{"formula": "hexagonal La2O3", "sg": "P-3m1", "case": "interstitial Cl", "xc": "DD-RSH-CAM", "remark": "this charge state isn't settled", "shortest Cl–O bond length, q = -1 [Å]": 2.67}